{"formula": "GaS2", "sg": "P-1", "case": "sheet, 1 layer", "xc": "vdW-DF-cx", "electron affinity [eV]": 3.70}
{"formula": "CoCu3 (010)", "sg": "C2/m", "case": "3.7 Å thick", "xc": "WC", "N(E) within ~0.2 eV of EF [states/eV per atom]": 0.894, "spin polarisation of the electronic states near the Fermi level [%]": -64.19, "largest single-site spin moment (m_max) [Bohr magnetons]": 1.901}
{"formula": "Sr2IrPt3Al4", "sg": "C222", "case": "Ag substituting for Pt (4-fold site), 1 in 9", "xc": "DFT (PBEsol)", "N(E) within ~0.4 eV of EF [states/eV per atom]": 0.499}
{"formula": "LaScPt2Ge2 (11-20)", "sg": "P-3m1", "case": "8.7 Å thick", "xc": "WC", "work function [eV]": 3.86}